Task: estimate the r²SCAN+rVV10 result for the reaction B-O-H* + AlMe3 → B-O-AlMe2* + CH4 (next cycle's ligand exchange; following O-H* + BCl3 → O-BCl2* + HCl and then O-BCl2* + H2O → O-BCl(OH)* + HCl and then O-BCl(OH)* + H2O → O-B(OH)2* + HCl; the grafted B is bonded to one O of the surface) on α-cristobalite SiO₂(101) with a single-silanol surface concentration of 4.9 × 10¹⁴ cm⁻² (computational cell spanning 1.63 nm^2).
Answer: zero-point correction to the activation barrier (from the adsorbed state) -0.11 eV, zero-point correction to the transition-state energy (relative to the separated reactants) -0.05 eV and zero-point correction to the adsorption energy before reaction 0.06 eV

Q: What does r²SCAN+rVV10 give for the etch step (*Ge)SiH2Cl + HF(g) + H2O(g) → *GeH + H2O(g) + SiH2ClF(g) (HF breaking the last Si-Ge back bond, with H2O as the proton's relay) on Ge(111) surface with each topmost Ge atom bonded to one H atom (lateral cell size: 1.25 nm²)?
A: The zero-point correction to the activation barrier (from the adsorbed state) is 0.03 eV, the zero-point correction to the transition-state energy (relative to the separated reactants) is 0.18 eV, the zero-point correction to the co-adsorption energy of both molecules before reaction is 0.15 eV and the zero-point correction to the reaction energy (from the separated reactants to the separated products) is 0.02 eV.